r²SCAN+D4 gives the (0001) surface of rhombohedral AlAsO<sub>3</sub> (R-3, rhombohedral) an ionization potential of 6.03 eV.